[DFT-PBE] ordered SrHf₀.₅Zr₀.₅O₃ (P4/mmm) (remark: doubtful: it includes the strain energy of another functional's geometry): heat of formation = -3.3 eV/atom
[DFT-PBEsol] yttrium titanium nitride (YTi₃N₄) (Pm-3m) (remark: doubtful: it includes the strain energy of another functional's geometry): heat of formation = -1.9 eV/atom